Computed values

Be1 Cd4 Se2 Te3 (Imm2, orthorhombic) was studied in PET-OMAD-S (machine-learned potential), where its lowest q = 0 optical phonon frequency ν_opt (minus sign if imaginary) equals 29.51 cm⁻¹. Within SevenNet-l3i5+D3(BJ) (machine-learned potential), a two-dimensional crystal of S2 V1 is found to have a lowest q = 0 optical phonon frequency ν_opt (minus sign if imaginary) of 193.4 cm⁻¹. Within MACE-MPA-0+D3(BJ) (machine-learned potential), Ba1 Hf3 O9 Sr2 (P4/mmm, tetragonal) is found to have a lowest q = 0 optical phonon frequency ν_opt (minus sign if imaginary) of 19.57 cm⁻¹. Within DFT (LDA), a sheet of InS is found to have a lowest q = 0 optical phonon frequency ν_opt (minus sign if imaginary) of 43.69 cm⁻¹. 2H-PbI2 (P-3m1, trigonal) was studied in r²SCAN+rVV10, where its lowest q = 0 optical phonon frequency ν_opt (minus sign if imaginary) equals 59.24 cm⁻¹. Within DFT-PBEsol, Cu2 Ga1 In1 O4 (P-3m1, trigonal) is found to have a lowest q = 0 optical phonon frequency ν_opt (minus sign if imaginary) of 41.26 cm⁻¹. alpha-Li2O was studied in MACE-MPA-0 (machine-learned potential), where its lowest q = 0 optical phonon frequency ν_opt (minus sign if imaginary) equals 347.7 cm⁻¹. Within SevenNet-0 (machine-learned potential), NiPt3Si4 (Pm) is found to have a lowest q = 0 optical phonon frequency ν_opt (minus sign if imaginary) of 35.29 cm⁻¹. C6 Ni1 (P6/mmm, hexagonal) was studied in GFN1-xTB (tight binding), where its lowest q = 0 optical phonon frequency ν_opt (minus sign if imaginary) equals -93.39 cm⁻¹. Al1 As1 In2 Sb2 (P3m1, trigonal) ((0001) in-plane biaxial strain of +2%) was studied in DFT-PBEsol, where its lowest q = 0 optical phonon frequency ν_opt (minus sign if imaginary) equals 37.42 cm⁻¹. Within DFT-PBEsol, Nb1 P1 (I4_1md, tetragonal) (+1% biaxial strain in (001), no Poisson relaxation) is found to have a lowest q = 0 optical phonon frequency ν_opt (minus sign if imaginary) of 180.9 cm⁻¹. Cu1 Se1 (P4_2/mmc, tetragonal) was studied in DFT-PBEsol, where its lowest q = 0 optical phonon frequency ν_opt (minus sign if imaginary) equals 111.0 cm⁻¹.